First-principles data

V₅Ge₃ in P6₃/mcm, hexagonal, +2% axial strain in the [11̄00] direction; PET-OMat-S (machine-learned potential) (remark: doubtful: this method may have relaxed the cell to another structure than the given one); energy relative to the unstrained cell: -2.061 meV/atom; uniaxial stress, positive in tension: 0.785 GPa